Compound, Symmetry, System, experiment, Theory, Remark, Result
a-In-Ga-O (cation ratio In:Ga = 1:1), -, "O atom (bonded to 2 Ga; 3.69 Å from the defect) at an O vacancy (charge 0; the missing O was bonded to 3 In; nearest metals In at 1.8 Å, In at 2.0 Å, In at 2.0 Å, Ga at 3.2 Å and In at 3.6 Å)", -, HSE06 on r2SCAN geometries, such values missed their lab check; a learned potential made the glass, quadrupole coupling C_Q of ¹⁷O -5.82 MHz
4H-silicon carbide, P6_3mc, "Cu_C, 2a site, CN = 4 (Si), d_avg = 1.89 Å", -, DD-RSH-CAM, a charge may not be stable; this method missed its lab check on levels, emission width at 300 K (electron capture at charge +2) 0.46 eV
Si2N2O (amorphous), -, "reaction Si-N + H2 → Si-H + H-N of one molecule with one Si-N bond, for one typical Si–N bond of length 1.69 Å, Si bound to 1 O and 3 N, departing N bound to 3 Si, Si–N–Si angles of 90° and 156° to this bond", -, rev-vdW-DF2 on r2SCAN+rVV10 geometries, the same calculation in r2SCAN+rVV10 missed its lab check on reaction energies; a learned potential made the glass; the attacked bond doesn't fully break, "reaction energy (from the free gas and the empty glass, negative if favourable) 2.02 eV"
the gas-phase dissociative ionization e⁻ + InOI → InO⁺ (as loosely held pieces) + I + 2 e⁻, -, -, -, r2SCAN-D4//ωB97X-D3(BJ), not checked against measurements, thermochemical threshold energy at 0 K 11.44 eV
gas-phase ion-pair formation e⁻ + CF3CF=CH2 → CF3⁻ + CH2=CF⁺ + e⁻, -, "parent molecule: 2,3,3,3-tetrafluoropropene", -, B2GP-PLYP-D3(BJ)//ωB97X-D3(BJ), not checked against measurements, thermochemical threshold energy at 0 K 11.61 eV
clean (110) surface of InP, -, "N atom (in C6H18HfN3; bonded to 2 C and Hf; one of 2 alike) of the adsorbed product of the step Hf(NMe2)4 → Hf(NMe2)3* + NMe2*, surface concentration Γ = 0.68 nm⁻²", -, r2SCAN ΔSCF on r2SCAN+rVV10 geometries, not checked against measurements; the product may have lower forms, core-level N 1s binding-energy shift (relative to N bonded to 2 C and Hf in gaseous Hf(NMe2)4) 0.27 eV; initial-state part of the N 1s shift (relative to N bonded to 2 C and Hf in gaseous Hf(NMe2)4) 1.72 eV; final-state (screening) part of the N 1s shift (relative to N bonded to 2 C and Hf in gaseous Hf(NMe2)4) -1.45 eV
reaction NiH(tmeda)Cl* → Ni(tmeda)Cl* + H* on Al/Ni-terminated NiAl(110), -, tmeda: tetramethylethylenediamine, -, optB88-vdW//rev-vdW-DF2, this method puts whole depositions too far uphill, reaction energy (each species adsorbed separately) 0.17 eV
cobalt monosilicide (CoSi), P2_13, "(1 1 0) surface, outer planes as cut: Si/Si/CoSi/Co at depths of 0.0/0.4/1.0/1.6 Å", CoSi (P213): work function 4.87 eV (polycrystal), RPBE//rev-vdW-DF2, not checked against measurements, work function 4.7 eV
"Cu(111)/Mo(110)/Cu(111) heterostructure (fcc/bcc/fcc, 2 atomic planes of Mo)", -, "bottom-to-top order, 10:8:10 commensurate interface supercell (surface cells per layer), max. strain 1.1%, layer-to-layer twist of close-packed rows 6°, then 6°, top electrode twinned with respect to the bottom one", -, PBEsol + Landauer transport, the same calculation in r2SCAN missed its lab check on sharp joins of pure metals; an idealized interface, specific resistance 0.509 fΩ m²; mean electron reflection probability 36.1 %; Landauer conductance per area 0.7088 ×10¹⁵ S/m²
bare TiN(100) slab, -, "reaction MoCl5 → MoCl4* + Cl* at a full inhibitor layer of hexanethiol (bound by HexSH → C6H13S* + ½ H2; 5.6 per nm²), 1.78 nm² of surface per supercell", -, rev-vdW-DF2//r2SCAN+rVV10, "not checked against measurements; its electronic state is in doubt; other bonds change too; the inhibitors move aside, over an unknown barrier", reaction energy (from the separated reactants to the adsorbed products) 0.39 eV
silica (SiO2), -, "Si recoil, low-quartz structure, supercell of 180 atoms at 0 K, struck atom bound to 4 O and launched along [0.5 0.5 -1 -0.51], 36° from the vector to one of them, O at forward distance 3.4 Å and lateral offset 0.7 Å", -, r2SCAN molecular dynamics, -, farthest excursion of the struck atom (after a recoil of 39.1 eV) 3.44 Å; farthest excursion of the struck atom (after a recoil of 42.8 eV) 4.20 Å
solid-state Al(C4H10O)Cl3 whose C4H10O unit is written CCOCC in SMILES, -, P21/c molecular crystal with 4 formula units in the primitive unit cell, -, r2SCAN+rVV10//rev-vdW-DF2, the same calculation in rev-vdW-DF2 missed its lab check on differences between like compounds, static sublimation energy (no vibrations) 99.4 kJ/mol; sublimation enthalpy at 298 K 95.3 kJ/mol